Simulation summary

According to r²SCAN, LiNbO3-type FeInO3 in R3c has an enthalpy of formation of -1.72 eV atom⁻¹.
At the PBE level, Nb2Fe4Co7 in R-3m shows an enthalpy of formation of -0.02 eV atom⁻¹.
According to r²SCAN, LuIrGa2 in Cmcm has an enthalpy of formation of -0.81 eV atom⁻¹.
At the r²SCAN level, potassium ferrate(V) (K3FeO4) in Fmm2 shows an enthalpy of formation of -1.58 eV atom⁻¹.
According to r2SCAN+rVV10, Na2Ba2OTe2 in P4/nmm has an enthalpy of formation of -1.88 eV atom⁻¹.
According to PBE, RuSi2BP5 in P1 has an enthalpy of formation of -0.39 eV atom⁻¹.
At the HSE06 level, LiLa2TaO6 in R-3 shows an enthalpy of formation of -3.21 eV atom⁻¹.
According to r²SCAN, ordered Mg0.5Zn0.5Rh in Fm-3m has an enthalpy of formation of -0.45 eV atom⁻¹.
According to r²SCAN, BaTc2Ge2 in I4/mmm has an enthalpy of formation of -0.26 eV atom⁻¹.
At the r²SCAN level, rhodium diantimonide (RhSb2) in Pa-3 shows an enthalpy of formation of -0.36 eV atom⁻¹.
According to r2SCAN0, CsRb2LuCl6 in Fm-3m has an enthalpy of formation of -2.39 eV atom⁻¹.
At the r2SCAN+U level, Sr2MnTeO6 in P21/c shows an enthalpy of formation of -2.42 eV atom⁻¹.
According to r2SCAN+rVV10, RuReCl6 in R3 has an enthalpy of formation of -0.84 eV atom⁻¹.
According to PBE, zirconium oxydifluoride (ZrOF2) in Imma has an enthalpy of formation of -3.57 eV atom⁻¹.
According to r²SCAN, CsKPtP2 in Cmcm has an enthalpy of formation of -0.69 eV atom⁻¹.
According to r²SCAN, MnSiN2 in Pna21 has an enthalpy of formation of -1.04 eV atom⁻¹.